| crystal | symmetry | theory | formation enthalpy [eV atom⁻¹] |
|---|---|---|---|
| nickel vanadium oxide Ni$_{3}$V$_{2}$O$_{8}$ | No. 64 | HSE06 | -2.04 |